Simulation summary

DFT-r2SCAN run on Ni3Ru2Pt4 [#12] finished: Fermi-level density of states g(E_F) in the presence of SOC = 1.12 per eV per atom, cohesive energy including spin-orbit coupling = 5.16 eV/atom
DFT-r2SCAN run on Zr2SnGeTe2 [#115] finished: modulus of elasticity in shear = 59.4 GPa, elastic modulus = 146 GPa, Poisson's ratio (μ) = 0.23, density ρ = 7.52 g/cm3, bulk modulus B = 90.7 GPa, universal anisotropy = 0.24
DFT-r2SCAN run on Ta4NiSi [#124] finished: B_0 = 228 GPa
DFT-r2SCAN run on BaGeF6 [#225] finished: ΔE_hull = 81 meV atom⁻¹, cohesive energy (E_coh) = 4.69 eV/atom, density ρ = 3.18 g/cm3 [measured: BaGeF6 (R-3m): density = 4.56 g/cm³]